First-principles data

Q: What does hybrid DFT (HSE06) give for I substituting for Te in LiLuSTe (P3m1) (1 in 9) (remark: doubtful)?
A: The total magnetic moment per cell is 1 μB.

Task: estimate the hybrid DFT (HSE06) result for a neutral In vacancy (site 3 of 3) in In3Ga5Sb8 (P3m1) (48-atom cell) (remark: doubtful).
Answer: total magnetic moment per cell 1 μB and maximum local spin moment 0.118 μB

Q: What does PBEsol+SOC give for a Ta substitutional on Lu in scheelite-type VLuO$_4$ (1 in 4)?
A: The total magnetic moment per cell is 1.988 μB, the maximum local spin moment is 0.795 μB and the magnitude of the largest atomic orbital magnetic moment is 0.014 μB.

Q: What does DFT (r2SCAN) give for Na substituting for Zn (site 2 of 8) in ZnS (P3m1) (1 in 24) (remark: doubtful)?
A: The total magnetic moment per cell is 0.130 μB and the maximum local spin moment is 0.026 μB.

Q: What does N12-SX give for a Mn substitutional on Pd (10-fold site) in Pd$_5$S$_2$ (P$\bar{1}$, No. 2) (1 in 20)?
A: The total magnetic moment per cell is 4.106 μB and the maximum local spin moment is 4.065 μB.

Q: What does r2SCAN+rVV10 give for Cl substituting for S (site 1 of 4) in CsCr5S8 (C2/m) (1 in 16) (remark: not the ground state)?
A: The total magnetic moment per cell is 31 μB and the maximum local spin moment is 3.066 μB.

Task: estimate the vdW-DF-cx result for a vanadium substitutional on Sn in Sn$_2$HfBa$_3$O$_9$ (P$\bar{3}$m1, No. 164) (1 in 6).
Answer: total magnetic moment per cell 1 μB and maximum local spin moment 0.939 μB

Task: estimate the AK13 result for Pt substituting for Ga in wolframite-type GaTaO4 (P2/c) (12.5% Pt).
Answer: total magnetic moment per cell 0.999 μB and maximum local spin moment 0.597 μB

Q: What does r2SCAN+D3(BJ) give for a neutral Br vacancy defect (site 1 of 3) in CuK$_2$Br$_3$ (Pnma, No. 62) (48-atom cell)?
A: The total magnetic moment per cell is 1 μB and the maximum local spin moment is 0.177 μB.

Q: What does DFT (PBEsol) give for a Re substitutional on W in WCaO$_4$ (C2/c, No. 15) (1 in 4)?
A: The total magnetic moment per cell is 1 μB.

Task: estimate the r2SCAN+D3(BJ)-ATM result for a Sb substitutional on Te in CuSrTeF (P4/nmm, No. 129) (1 in 8) (remark: doubtful).
Answer: total magnetic moment per cell 0.286 μB and maximum local spin moment 0.041 μB

Task: estimate the DFT (PBEsol) result for a neutral Zn vacancy defect (site 2 of 5) in Zn$_5$Cd$_2$S$_6$Te (R3m, No. 160) (42-atom cell) (remark: doubtful: the moment doesn't fit the electron count, so bands are partly filled on this k-mesh).
Answer: total magnetic moment per cell 0.807 μB and maximum local spin moment 0.127 μB

Task: estimate the DFT (PBEsol) result for a neutral O vacancy in Ba3SiO (Imma) (30-atom cell) (remark: doubtful: the moment doesn't fit the electron count, so bands are partly filled on this k-mesh).
Answer: total magnetic moment per cell 0.889 μB and maximum local spin moment 0.026 μB

Q: What does DFT (LDA) give for the neutral Si self-interstitial in SnZn$_2$SiAs$_4$ (I$\bar{4}$2m, No. 121) (32-atom cell) (remark: doubtful)?
A: The total magnetic moment per cell is 0.286 μB and the maximum local spin moment is 0.048 μB.

Q: What does DFT (r2SCAN) give for a neutral Pt vacancy defect in a sheet of Pt$_2$SnO$_6$ (27-atom cell) (remark: doubtful)?
A: The total magnetic moment per cell is 0.000 μB.

Task: estimate the MS-B86bl result for a neutral As vacancy defect (site 1 of 3) in TeAs$_2$ (P$\bar{3}$m1, No. 164) (63-atom cell) (remark: doubtful).
Answer: total magnetic moment per cell 0.435 μB and maximum local spin moment 0.015 μB